Calculated properties

AM05 predicts that RbLiMoO$_{4}$ (rubidium lithium molybdate) (P6$_{3}$) has a formation energy of -2.18 eV/atom. hybrid DFT (HSE06) gives Ru$_{2}$CoAgAl$_{6}$ (Amm2) a theoretical band gap of 0.00 eV. r²SCAN+rVV10 predicts that ReSnTeS$_{2}$Se (Cm) has a formation energy of -0.34 eV/atom. DFT (r2SCAN) gives RbInBiH (R3m) (remark: doubtful: the gap is so narrow that the bands may be inverted) a hole mass (harmonic mean over directions) of 0.047 m_e. DFT (r2SCAN) gives Hg$_{2}$Be$_{2}$S$_{3}$Te (Cm) an onset of strong absorption (10 per μm) of 2.550 eV, a reflectance at 589 nm of 26.29 %, a refractive index at 589 nm of 3.080, an extinction coefficient at 589 nm of 0.260, a refractive index at 193 nm of 2.332 and an extinction coefficient at 193 nm of 1.852. DFT (PBEsol) gives PbGeS$_{2}$ (P4/mmm) an elastic constant C44 of 23.74 GPa, a Poisson's ratio (Hill average) of 0.250, a longitudinal speed of sound in a polycrystal of 4.306 km/s, a transverse speed of sound in a polycrystal of 2.487 km/s and an elastic Debye temperature of 290.2 K. PET-OMat-S (machine-learned potential) gives MnFe$_{7}$ (Im$\bar{3}$m) (remark: without LO-TO splitting) a highest zone-center phonon frequency of 315 cm-1. r²SCAN+D4 gives Si$_{2}$S$_{3}$Se (P$\bar{1}$) (P$\bar{1}$ ordered phase, 50% dissimilar pairs) (remark: doubtful: it includes the strain energy of another functional's geometry) a formation energy of -0.73 eV/atom. RPA@PBEsol gives CrCo5 (P4/mmm) (remark: doubtful: it includes the strain energy of another functional's geometry) a formation energy of 0.10 eV/atom. hybrid DFT (HSE06) predicts that Hf3B2N (P-3m1) has a volume of 13.1 Å³/atom. hybrid DFT (HSE06) predicts that W$_{4}$AlGeC$_{2}$ (P$\bar{6}$m2) has a formation energy of 0.12 eV/atom. v2-sregTM predicts that NaCl-type gallium telluride (pressure: 2 GPa) has a density of states within about 0.2 eV of the Fermi level of 0.395 states/eV per atom and a mean Fermi velocity of 11.38 10⁵ m/s.